Simulation summary

[DFT (PBEsol)] zinc-blende CdS (F-43m), +3% uniaxial strain along [001]: mass density = 4.816 g/cc, mean NN distance = 2.530 Å, minimum first-shell coordination distance d_min of Cd = 2.530 Å, distance from cadmium to the furthest atom in its first coordination sphere = 2.530 Å, mean ε_trans = -1.265 % [expt.: unstrained CdS (cubic, F-43m): density = 4.82 g/cm³]
[DFT (PBE)] Ge3N8Si3 (#166): a = 5.691 Å, unit-cell edge length c = 14.02 Å, mass density = 5.247 g/cc, mean NN distance = 1.907 Å, minimum first-shell coordination distance d_min of Ge = 1.894 Å, distance from germanium to the furthest atom in its first coordination sphere = 1.981 Å
[PBEsol+D3] α-cristobalite-like CO2, -3.6% biaxial strain in the (001) plane: me* = 0.98 mₑ
[DFT-LDA] AlAs3B2 (#36), at 16 GPa: average DOS within approximately ±0.4 eV of the Fermi level = 0.052 states/eV per atom
[DFT (PBEsol)] MgN4Si2Zn (#4), -0.75% biaxial strain in the (001) plane: distance from zinc to the furthest atom in its first coordination sphere = 2.060 Å, (001) out-of-plane strain = 0.610 %
[DFT (PBE)] Mg3ZnO4 (Pm-3m), -0.8% biaxial strain in the (001) plane: mass density = 4.348 g/cc, mean NN distance = 2.119 Å, minimum first-shell coordination distance d_min of O = 2.119 Å, distance from oxygen to the furthest atom in its first coordination sphere = 2.150 Å, (001) out-of-plane strain = 0.657 %
[r2SCAN meta-GGA] Ga3GeSbSe7 (#156): average DOS within approximately ±0.4 eV of the Fermi level = 0.152 states/eV per atom
[DFT (PBEsol)] Pb2S2SnTe (#71), -1.5% biaxial strain in the (001) plane: strain energy = 4.218 meV atom⁻¹, avg. in-plane stress (+ = tension) = -1.560 GPa
[RPBE] TiN (P63/mmc): average DOS within approximately ±0.2 eV of the Fermi level = 0.387 states/eV per atom
[DFT-LDA] VSSe (P-6m2), on the lattice of MoSSe: calculated band-gap energy = 0.00 eV
[DFT-LDA] Co3Ir (#187): magnetic moment per atom = 1.13 μ_B/atom
[DFT (PBE)] C2Er2Fe14Ga3 (#12): E_f = -0.15 eV atom⁻¹
[DFT (PBE)] O5VW (#31), spins alternating (001) planes: mass density = 5.653 g/cc, mean NN distance = 1.791 Å
[r2SCAN meta-GGA] GaSc5N6 (Amm2), -1.5% biaxial strain in the (001) plane: distance from scandium to the furthest atom in its first coordination sphere = 2.215 Å, (001) out-of-plane strain = 1.592 %
[DFT (PBEsol)] AlSb (#216): me* = 0.32 mₑ [expt.: electron mass = 0.4 m_e (zincblende)]
[DFT (PBE)] Ga3AlN4 (Pm), -1% biaxial strain in the (001) plane: orientationally averaged effective hole mass (harmonic average) = 0.542 mₑ, strain energy = 2.792 meV atom⁻¹, avg. in-plane stress (+ = tension) = -3.812 GPa